DFT results

## ordered RhGa0.25Al0.75 (P4/mmm), Ru-on-Rh substitution (RuRh), 1 out of 16
r²SCAN+SOC results
density of states N(E) averaged over approximately EF ± 0.4 eV: 0.261 states/eV per atom

## LaSe2 (P21/c)
MACE-MPA-0 (machine-learned potential) results
atomic volume: 26.2 Å^3/atom

## Cd2ZnS2Te (Cm), (010) slab, film 8.3 angstroms in thickness
r2SCAN results
surface energy σ: 0.32 J m⁻²

## Ta2WSi2 (P4/mbm), neutral W vacancy, 30-atom cell, from the pure elements
HSE06 results
remark: doubtful: it includes the strain energy of another functional's geometry
formation energy: 1.87 eV

## La4Sc (I4/mmm), (110) slab, film 7.7 angstroms in thickness
r2SCAN results
work function: 2.83 eV

## Ta4Cr3 (P6/mmm), neutral Cr vacancy, 28-atom cell
HSE06 results
density of states N(E) averaged over approximately EF ± 0.4 eV: 0.640 states/eV per atom

## MgCN2 (R-3m)
vdW-DF2 results
mh* (harmonic average over directions): 1.266 m_e

## Ta4Nb4CN3 (P3m1), neutral N vacancy (site 1 of 3), 48-atom cell, from the pure elements
HSE06 results
remark: doubtful: it includes the strain energy of another functional's geometry
formation energy: 2.99 eV